Computed values

Ti6Ta3ZrHf2 (Cmmm), fixed Hf2ZrTa3Mn6 cell
functional: PBEsol+DMFT
largest lasting moment of a d shell in the paramagnet: 0.186 μB
largest instantaneous moment of a d shell: 1.641 μB
mass enhancement of the quasiparticles: 1.114

NiCo3Cr (Cm)
functional: PBEsol+DMFT
largest lasting moment of a d shell in the paramagnet: 0.890 μB
largest instantaneous moment of a d shell: 2.345 μB
mass enhancement of the quasiparticles: 1.978

Ru2LaGe2 (I4/mmm)
functional: PBEsol+DMFT
largest lasting moment of a d shell in the paramagnet: 0.072 μB
largest instantaneous moment of a d shell: 1.466 μB
mass enhancement of the quasiparticles: 1.097

VTa2 (P4/nmm)
functional: PBEsol+DMFT
largest lasting moment of a d shell in the paramagnet: 0.458 μB
largest instantaneous moment of a d shell: 1.934 μB
mass enhancement of the quasiparticles: 1.213

Mo2WSe2Te4 (P-6m2), -4.5% equibiaxial strain in (0001)
functional: PBEsol+DMFT
largest lasting moment of a d shell in the paramagnet: 0.007 μB
largest instantaneous moment of a d shell: 1.760 μB

ZnPd2Ti (I4/mmm)
functional: PBEsol+DMFT
largest lasting moment of a d shell in the paramagnet: 0.248 μB
largest instantaneous moment of a d shell: 1.661 μB
mass enhancement of the quasiparticles: 1.209

RuTi2Ta2 (I4/mmm)
functional: PBEsol+DMFT
largest lasting moment of a d shell in the paramagnet: 0.241 μB
largest instantaneous moment of a d shell: 1.656 μB
mass enhancement of the quasiparticles: 1.166

Fe2CdSiP (I4mm)
functional: PBEsol+DMFT
largest lasting moment of a d shell in the paramagnet: 0.275 μB
largest instantaneous moment of a d shell: 1.676 μB
mass enhancement of the quasiparticles: 1.359

TaTiGe (I4/mmm)
functional: PBEsol+DMFT
largest lasting moment of a d shell in the paramagnet: 0.120 μB
largest instantaneous moment of a d shell: 1.626 μB
mass enhancement of the quasiparticles: 1.111

SnNi2Y2 (Immm)
functional: PBEsol+DMFT
largest lasting moment of a d shell in the paramagnet: 0.051 μB
largest instantaneous moment of a d shell: 0.987 μB
mass enhancement of the quasiparticles: 1.122

Mo2W2Te3S3Se2 (Pm)
functional: PBEsol+DMFT
largest lasting moment of a d shell in the paramagnet: 0.048 μB
largest instantaneous moment of a d shell: 1.760 μB

GaZnNiSr (R3m), fixed SrAgZnGa cell
functional: PBEsol+DMFT
largest lasting moment of a d shell in the paramagnet: 0.065 μB
largest instantaneous moment of a d shell: 0.925 μB
mass enhancement of the quasiparticles: 1.163